DFT results

crystal, symmetry, case, theory, remark, vertical emission energy if radiative (hole capture at charge -2) [eV], vertical photoionization energy (hole release from charge -1) [eV]
monoclinic HfO2, P2_1/c, "Cd incorporated on the Hf sublattice, spin magnetic moments of 1 and 0 μB in charge states -1 and -2, respectively", DD-r2SCAN, one charge is never the lowest (negative U); the host also self-traps holes; such values missed their lab check, 0.51, 2.92